{"formula": "Hf3Ni2Si3", "sg": "Cmcm", "case": "+1.2% biaxial strain in the (100) plane", "xc": "PET-MAD-S 1.6 (machine-learned potential)", "energy relative to the unstrained structure [meV/atom]": 3.139, "mean in-plane normal stress in the tension-positive convention [GPa]": 2.707}
{"formula": "C15 CaPd2", "case": "under 6 GPa pressure", "xc": "r2SCAN", "minimum optical phonon frequency ω_min at the Γ point (imaginary modes negative) [cm^-1]": 65.78}
{"formula": "AgBa2Sb", "sg": "Fm-3m, cubic", "case": "(110) in-plane biaxial strain of +1%", "xc": "PBE", "remark": "doubtful: the gap is so narrow that the bands may be inverted", "average electron effective mass [m_e]": 0.15}
{"formula": "Ge3Si3V10", "sg": "P-62m, hexagonal", "xc": "SevenNet-0 (machine-learned potential)", "atomic volume [Å³/atom]": 13.7}
{"formula": "ZrMoO5", "sg": "Pm", "case": "+1% biaxial strain in the (010) plane", "xc": "PBE", "m_h* (harmonic average over directions) [m_e]": 1.869}
{"formula": "Ru3Ga4", "sg": "C2/m", "xc": "PBEsol", "bulk elastic modulus [GPa]": 137}
{"formula": "rock salt tin monophosphide", "sg": "Fm-3m, cubic", "case": "+4.5% uniaxial deformation along [001], cell otherwise fixed", "xc": "PBE+D3(BJ)", "remark": "without LO-TO splitting", "top zone-centre optical mode [cm^-1]": 152}
{"formula": "AuAg", "sg": "Pm-3m", "xc": "PBEsol", "remark": "doubtful: it includes the strain energy of another functional's geometry", "energy per atom referenced to the CuPt-type structure [meV/atom]": 40.33}
{"formula": "AlCu2O4Sc", "sg": "P2/m, monoclinic", "xc": "MACE-MPA-0 (machine-learned potential)", "remark": "without LO-TO splitting", "top zone-centre optical mode [cm^-1]": 691}
{"formula": "BGaN2", "sg": "P3m1, trigonal", "xc": "MACE-MPA-0 (machine-learned potential)", "formation energy [eV/atom]": -0.43}
{"formula": "Al5La3MnO14", "sg": "P321, trigonal", "xc": "r2SCAN", "magnetic moment [μB/atom]": 0.13}
{"formula": "In5N8Sc3", "sg": "P222, orthorhombic", "xc": "LDA", "calculated minimum direct band gap [eV]": 1.446}